RPBE//rev-vdW-DF2 run on Hf(HN(CH3)2)(N(CH3)2)2N adsorbed on Hf/N-terminated HfN(100) (remark: the same calculation in rev-vdW-DF2 missed its lab check) finished: formation energy (against Hf(s), CH4(g), NH3(g) and H2(g)) = 4.31 eV
r2SCAN+rVV10 run on an adatom of K on free-standing monolayer 1T-HfSe2 finished: most stable charge with Fermi level in mid gap = 1 e
a mean-field microkinetic model on r2SCAN+rVV10//rev-vdW-DF2 (worse than guessing on published processes) run on thermal ALD of ZrAl3 on Al-terminated D023-ZrAl3(110) from Zr(CH3O)(MeCp)2(CH3), then Al(CH3)3, doses: 10 Pa for 2 s then 100 Pa for 10 s, with 5 s purges (remark: this model missed its lab check; the model has no sink for the precursor's carbon, so any that stays limits growth; no growth of ZrAl3, with solid C favoured; that may be false, as this functional puts deposition too far uphill; not yet steady) finished: net Al growth per cycle (200 °C) = 0.00 atoms/nm², net Zr growth per cycle (200 °C) = 0.00 atoms/nm²
PBEsol on r2SCAN geometries run on Ta-site Be in amorphous TaB2, mean value over the sites sampled (remark: not checked against measurements; a learned potential made the glass) finished: substitution energy (against bulk Be and bulk Ta) = 1.99 eV
LAK on r2SCAN geometries run on In-Ga-Zn oxide (amorphous, 1:4:1 metal atomic ratio), O atom (bonded to 3 Ga; 2.48 Å from the defect) at interstitial H (charge -1; as H on metal; nearest metals Ga at 1.7 Å, Ga at 1.8 Å, Ga at 2.6 Å, Zn at 2.7 Å and In at 3.1 Å) (remark: such values missed their lab check; a learned potential made the glass; usually not the lowest form at this charge) finished: quadrupole coupling C_Q of ¹⁷O = 5.38 MHz
r2SCAN run on H_O in a-InHfO (In:Hf = 5:1), one H–In bond (1.84 Å) and one H–Hf bond (1.99 Å), first O neighbour of H at 2.59 Å, defect in the 0 charge state (remark: a learned potential made the glass) finished: Bader charge of H = -0.56 e
rev-vdW-DF2 run on dissociation of adsorbed SiHCl3 into adsorbed SiCl3 and H on CH2CHCH2-precovered Ni/Si-terminated NiSi(111) (1.7 CH2CHCH2/nm²), 1.16 nm² of surface per periodic cell (remark: this method missed its lab check on clean surfaces' barriers; any barrier to entering the layer is left out) finished: energy of the transition state relative to the gas-phase reactant = -0.27 eV
r2SCAN run on cubic Ni3Si (trinickel silicide) (Pm-3m), Au_Si (remark: not checked against measurements) finished: solution energy (against bulk Au and bulk Si) = 3.11 eV
rev-vdW-DF2 run on pristine NiAl(110), ordered monolayer of the thiol C11H25NS (R-SH → RS* + ½ H2, R = 11-aminoundecyl), 4.33 molecules per square nanometre, with 1 in the computational cell (remark: not checked against measurements) finished: reaction energy per molecule (from the uncoated surface and the gas, negative if favourable) = -2.10 eV, reaction energy per area (from the uncoated surface and the gas, negative if favourable) = -9.1 eV/nm², work function of the uncoated surface = 4.95 eV
r2SCAN on HSE06 geometries run on orthorhombic HfO2 (hafnium dioxide) (Pca21), Al_Hf–N_O center, charge +1, spin 1/2, on the O site with 3 Hf at a mean 2.10 Å, about C1 symmetry, nucleus: O with 1 N at 1.41 Å and 2 Hf at 2.15 to 2.27 Å, 1.41 Å from the atom with the most spin (remark: the electron may be partly the host's own; in a test radical the isotropic part was over 25% off the all-electron value) finished: isotropic ¹⁷O hyperfine coupling a = -18.1 MHz, axial ¹⁷O hyperfine coupling b (A∥ = a + 2b) = -18.1 MHz
rev-vdW-DF2 run on bilayer of GaSe-type GaInSe2 (Se-Ga-In-Se from the bottom) in AbbA BaaB stacking, stacking written from the bottom layer up, anion sites capitalized (remark: not checked against measurements) finished: valence band maximum relative to the vacuum above = -5.969 eV, conduction band minimum relative to the vacuum above = -5.026 eV
HISS run on oxygen interstitial (O_i) in amorphous Ga-Zn oxide with Ga:Zn = 5:1, site hosting a peroxo group at defect charge 0, one O having Ga and Zn neighbors at 2.00 and 2.32 Å respectively, its partner two Ga at 1.89 and 1.93 Å (remark: a learned potential made the glass; not checked against measurements, and a related check on crystals missed; a single hole may be bound too weakly; one site in one model) finished: effective correlation energy U = -0.35 eV
HSE06 run on Zn0.67Mg0.33O (wurtzite), Ca content 16.7% of cation sites, fully relaxed, single Zn24Mg16Ca8O48 SQS, single domain (remark: not checked against measurements) finished: elastic constant C11 = 182 GPa, elastic constant C12 = 106 GPa, elastic constant C13 = 96 GPa, elastic constant C33 = 141 GPa, elastic constant C44 = 45 GPa
r2SCAN+rVV10 on r2SCAN geometries run on β-Si3N4(0001) with 6.0 nm⁻² surface Si–H species and 6.0 nm⁻² NH, recoil ejection of H from the surface, H recoil perpendicular to and away from the surface, site 0.37 Å below the outermost atom, 1 H–N surface bond, cell area 1.50 nm², 0 K (remark: not checked against measurements) finished: frozen-atom removal energy (to take neutral H far away with every atom frozen) = 4.85 eV
BEEF-vdW on rescaled rev-vdW-DF2 geometries run on atomic S on the Si-terminated (112) surface of tetragonal WSi2, S at its most stable site, 1.2 atoms/nm² (remark: the same calculation in rev-vdW-DF2 missed its lab check on pure metals) finished: adsorption energy (S taken from gaseous H2S minus H2, negative if exothermic) = -1.25 eV
r2SCAN ΔSCF on r2SCAN+rVV10 geometries run on GaAs(110) with one OH adsorbed at each top-layer Ga site and one H at each top-layer As site, surface O atom (bonded to Ga, and to Ti of the adsorbate; 0.1 Å below the adsorbate-free surface's top heavy atom) beside the adsorbed product of the step O-H* + TiCl4 → O-TiCl3* + HCl, adsorbate coverage of 0.74 per nm² (remark: its lab check passed, but had no case like this; the surface is metastable, as it has a lower form; the product may have lower forms) finished: core-level O 1s binding energy (from the vacuum level of the adsorbate-free surface, calibrated to one measured line) = 535.88 eV
LC-ωPBE-D3(BJ)/SMD//B3LYP-D4 run on reaction of HF(aq) with the low-k SiOCH model cluster Si(OH)3-CH3 that cleaves the Si–C bond, no further explicit waters, etchant at 1 mol/L, an alternative to the lowest path found, direct path with no adduct (remark: this method missed its lab check) finished: Gibbs energy barrier at 25 °C (largest rise from the reactants or any minimum reached first) = 166.9 kJ/mol
HSE06 run on Si (silicon), Au_Si–Ge_Si center, charge +1, spin 1, about Cs symmetry, nucleus: Si with 4 Si at 2.35 to 2.36 Å, 5.95 Å from the atom with the most spin, mean of 2 alike (remark: the ground state is unsure) finished: net spin on the atom (in its Voronoi cell) = 0.034 electrons, net s spin on the atom (in its PAW sphere) = 0.002 electrons, net p spin on the atom (in its PAW sphere) = 0.014 electrons, net d spin on the atom (in its PAW sphere) = 0.001 electrons
rev-vdW-DF2 run on one zinc atom adsorbed on the bare (001) face of β-phase Mo2N (remark: the same calculation in r2SCAN+rVV10 missed its lab check on barriers) finished: hopping diffusion barrier in the easiest direction = 0.640 eV, hopping diffusion barrier in the second easiest direction = 0.688 eV
DD-PBE0 on HSE06 geometries run on alpha-Al2O3 (R-3c), Ca on Al's site next to interstitial H, charge +2, spin 1, about C1 symmetry, nucleus: O with 3 Al at 1.86 to 1.94 Å and 1 Ca at 2.15 Å, 2.15 Å from the atom with the most spin finished: isotropic ¹⁷O hyperfine coupling a = -35.5 MHz, axial ¹⁷O hyperfine coupling b (A∥ = a + 2b) = -33.0 MHz, quadrupole coupling eQVzz/h of ¹⁷O = -6.14 MHz, net spin on the atom (in its Voronoi cell) = 0.391 electrons
HSE06 run on 4H-silicon carbide, Ga_Si–Sc_Si center, 4H, charge state -1, S = 1/2, hexagonal and quasi-cubic Si sites, approximately Cs symmetry finished: net spin on all the C atoms = 0.87 electrons, net spin on all the Ga atoms = 0.00 electrons, net spin on all the Sc atoms = 0.10 electrons, net spin on all the Si atoms = 0.02 electrons
HSE06 on r2SCAN geometries run on amorphous Ga-Zn oxide (Ga:Zn = 1:1), O atom (bonded to 2 Ga and 1 Zn; 3.78 Å from the defect) at interstitial H (charge -1; as a hydroxyl; nearest metals Zn at 2.4 Å, Zn at 2.4 Å, Zn at 2.6 Å, Zn at 2.7 Å and Zn at 3.2 Å) (remark: such values missed their lab check; a learned potential made the glass; metals trap two of the electrons; includes a lasting rearrangement of the glass) finished: quadrupole coupling C_Q of ¹⁷O = 6.07 MHz
rev-vdW-DF2 run on dissociation of adsorbed H2 into 2 adsorbed H atoms on Mo(110) at an EtCp coverage of 2.3 nm⁻², 1.75 nm² of surface per periodic cell (remark: the saddle has no imaginary mode on a rigid slab; the saddle is mainly another motion than the bond's breaking) finished: H-H distance in the transition state (breaking bond) = 0.89 Å, net Bader charge on the adsorbate in the transition state = -0.18 e, zero-point correction to the forward barrier = -0.01 eV
r2SCAN+rVV10 run on clean Rh(111), band of the C-H stretch of CH3 bonded to two Rh (the lower in wavenumber of 2 such; one mode per cell) at the reacting site after the step OMe* → O* + CH3* (earlier: OMe is adsorbed alone), cell covering 1.0 square nanometres (remark: not checked against measurements; the product may have lower forms) finished: infrared intensity (per cell, field normal to the surface) = 1.4 km/mol